Calculated properties

With MEAM (force field), we obtain for Pd₇Ti (100) [I4/mmm] (slab thickness = 9.7 Å) a surface energy per unit area of 2.06 J m⁻².
Calculations on Y₃Se₂S₂ [C2/m] with r2SCAN yield a V/N of 25.5 A^3/atom.
Calculations on RhGdSi [Pnma] with optPBE-vdW (remark: doubtful: it includes the strain energy of another functional's geometry) yield an E_f of -0.96 eV atom⁻¹.
With WC, we obtain for a titanium-on-zirconium substitution (Ti_Zr) in AlZrSr₂O₆ [Fm3̄m] (1/4 substitution) (remark: doubtful: it includes the strain energy of another functional's geometry) a substitution energy E_sub of 0.32 eV.
Calculations on Fe4Co3Pd [I4/mmm] with r2SCAN (remark: doubtful: it relaxed to a cell whose proportions differ from the given one's by over 8%) yield a V/N of 12.1 A^3/atom.
With PBEsol, we obtain for Sc₄SiSe₃ (100) [I4/mmm] (slab thickness = 10.8 Å) a D(E) averaged from about 0.2 eV below to about 0.2 eV above E_F of 0.376 states/eV per atom.
With PBEsol, we obtain for a palladium-on-germanium substitution (Pd_Ge) in CoMn₂Ge [F4̄3m] (1/8 substitution) (remark: doubtful) a D(E) averaged from about 0.4 eV below to about 0.4 eV above E_F of 0.828 states/eV per atom, a spin polarisation in the vicinity of the Fermi level of 40.49 %, a M_tot per cell of 20.14 μ_B and a largest local magnetic moment (spin contribution) of 2.706 μ_B.
With LDA, we obtain for a vanadium-on-silver substitution in wurtz-stannite CdAg₂GeS₄ (1/8 substitution) a M_tot per cell of 3.926 μ_B and a largest local magnetic moment (spin contribution) of 2.870 μ_B.
Calculations on the (100) surface of SrPd2InSn [P4/nmm] (9.3 Å film) with r2SCAN yield a D(E) averaged from about 0.2 eV below to about 0.2 eV above E_F of 0.569 states/eV per atom.
With optB86b-vdW, we obtain for a neutral nickel-on-aluminum antisite (Ni_Al) (site 1 of 5) in Al₅Ag₄Ni [Pm] (40-atom supercell) a D(E) averaged from about 0.4 eV below to about 0.4 eV above E_F of 0.308 states/eV per atom.
With HSE06, we obtain for the (100) surface of Fe2Ir [C2/m] (12.5 Å film) a total magnetic moment per atom of 2.44 μB per atom.
Calculations on Zr4IrRhCo2 [Amm2] with r2SCAN yield a D(E) averaged from about 0.4 eV below to about 0.4 eV above E_F of 0.553 states/eV per atom, a Voigt–Reuss–Hill shear modulus of 56.49 GPa, a Young's modulus (Voigt–Reuss–Hill average) of 152.4 GPa, a mixing enthalpy with respect to Cmcm Zr₂IrCo and Cmcm Zr₂RhCo of -0.277 meV/atom, a Poisson's ratio (Voigt–Reuss–Hill average) of 0.349 and a polycrystalline longitudinal sound velocity of 5.112 km s⁻¹.
With r2SCAN, we obtain for a boron-on-carbon substitution (B_C) (next to 2 Ge and 2 Si) in ordered Ge₁.₅Si₃.₅C [Cm] (1/6 substitution) a cell parameter a of 12.15 Å, a cell parameter along the b axis of 3.582 Å, a lattice parameter c of 10.45 Å, an average distance from the dopant site to its 4 nearest neighbors of 2.058 Å and a per-atom volume change ΔV/V_0 of 0.496 %.
With mBEEF, we obtain for Pd₂NpGe₂ (100) [I4/mmm] (slab thickness = 6.2 Å) (remark: doubtful: it includes the strain energy of another functional's geometry) a surface energy per unit area of 1.26 J m⁻².
Calculations on a germanium-on-arsenic substitution (Ge_As) in Al₂InP₂As [P6₃mc] (1/8 substitution) with PBEsol yield a substitution energy E_sub of 1.05 eV.
Calculations on AuSbTe (110) [C2/c] (slab thickness = 8.4 Å) with HSE06 yield an electron affinity (EA) of 4.15 eV.
Calculations on Al₃Cu₂NiZr₃ [P6̄2m] with EAM (force field) yield a Voigt–Reuss–Hill shear modulus of 31.30 GPa, a Young's modulus (Voigt–Reuss–Hill average) of 86.36 GPa, a C11 of 149.4 GPa, a C12 of 100.7 GPa, a C13 of 107.4 GPa and a C33 of 145.7 GPa.
Calculations on CoAsO₄ (110) [Imma] (slab thickness = 6.0 Å) with LDA (remark: doubtful: it includes the strain energy of another functional's geometry) yield a surface energy per unit area of 1.27 J m⁻².
Calculations on Si substituting for P in Sr2CuP2O8 [C2/m] (1 in 4) with PBEsol (remark: not the ground state) yield a cell parameter a of 11.51 Å, a cell parameter along the b axis of 5.031 Å, a lattice parameter c of 6.648 Å, an average distance from the dopant site to its 4 nearest neighbors of 1.638 Å and a per-atom volume change ΔV/V_0 of 0.423 %.
With r2SCAN, we obtain for ZnK₂Cs₂Sb₂ [R3̄m] a cell parameter a of 6.350 Å and a lattice parameter c of 28.60 Å.
With HSE06, we obtain for a (110) film of Pd₄Nb₅As₄ (thickness t ≈ 7 Å) a work function φ of 4.16 eV.
With r2SCAN+rVV10, we obtain for a neutral Y-on-Sb antisite in YPb2SbO6 [C2/m] (40-atom cell) a calculated widest DOS gap near the Fermi level E_F of 1.886 eV and a calculated highest occupied to lowest unoccupied eigenvalue gap of 0.114 eV.
With LDA, we obtain for Sn₈Ni₇ [P2/m] a D(E) averaged from about 0.4 eV below to about 0.4 eV above E_F of 0.440 states/eV per atom.
Calculations on Ag₄Au₄Pt [I4/mmm] with PBEsol yield a D(E) averaged from about 0.2 eV below to about 0.2 eV above E_F of 0.276 states/eV per atom, a Voigt–Reuss–Hill shear modulus of 35.42 GPa, a Young's modulus (Voigt–Reuss–Hill average) of 98.90 GPa, a C11 of 233.0 GPa, a C12 of 107.7 GPa and a C13 of 139.9 GPa.